Within r2SCAN+rVV10, a C atom (in C12H9Co2O6; bonded to C and 2 Co, and to 2 Ru of the surface) of reacted dicobalt hexacarbonyl tert-butylacetylene (split into C12H9Co2O6 (on O and Ru) and H (on Ru)) on 0.25 ML O(hcp)/Ru(0001)-(2×2) (θ = 0.57 nm⁻²) (remark: other products may be lower) is found to have a d_C-C of 1.35 angstrom, a smallest bonded C–Co distance of 2.10 angstrom, a max. C-Co bond distance of 2.14 angstrom, a distance from C to the nearest surface Ru atom of 1.99 angstrom, a d_max(C–Ru) to the surface of 2.18 angstrom and a perpendicular height above the outermost heavy atom of the adsorbate-free substrate of 0.5 angstrom.